Simulation summary

| formula | symmetry | system | functional | remark | result |
|---|---|---|---|---|---|
| (110) face of bare tantalum | - | ordered monolayer of the carboxylic acid C12H24O3 (R-COOH → RCOO* + ½ H2, R = 11-hydroxyundecyl), 5.21 molecules/nm², 2 per cell | BEEF-vdW on rev-vdW-DF2 geometries | not checked against measurements | work function of the bare surface 5.01 eV |
| monoclinic zirconia | No. 14 | Ga incorporated on the Zr sublattice complexed with Nb incorporated on the Zr sublattice (GaZr–NbZr), charge +1, spin 1/2, about C1 symmetry, nucleus: O with 1 Ga at 1.91 Å and 2 Zr at 2.04 to 2.15 Å, 2.74 Å from the atom with the most spin | hybrid DFT (HSE06) | a lower, rearranged state exists | ¹⁷O isotropic hyperfine coupling constant -3.94 MHz; ¹⁷O anisotropic hfi parameter (A∥ − a)/2 -3.95 MHz; ¹⁷O quadrupole coupling constant -2.48 MHz; nuclear quadrupole coupling asymmetry η 0.19; atomic spin population (Voronoi partitioning) 0.020 electrons; PAW-sphere s spin population of the atom 0.001 electrons |
| bilayer of ZrSSe (S-Zr-Se from the bottom) midway between AbC AbC and AbC BcA stacking | - | atomic planes listed from the bottom, A/B/C for anions and a/b/c for cations | optB86b-vdW | not checked against measurements; sensitive to the choice of valence shells | ΔE_stack vs. AbC AbC 29.29 meV per unit cell; interlayer spacing d (between the facing atomic planes) 3.122 Å |
| near-interfacial N_Si defect with H incorporated in HfO2-on-Si(001) | - | 1.8 Å inside the Si from interface 1, where its top (001) surface meets HfO2 | DFT (r2SCAN) | one site in one model; includes a wider rearrangement of the stack; its depth differs with its charge; not checked against measurements | energy released on binding a free H atom, with the defect in charge state 0 both before and after 4.79 eV; dissociation energy to release a free H atom with the Fermi level at the VBM of Si (positive if bound) 3.75 eV; binding energy relative to an isolated H atom with the Fermi level at Si midgap (positive = bound) 3.37 eV; energy gained on binding a free hydrogen atom when the Fermi level lies at the conduction band minimum of silicon 2.99 eV |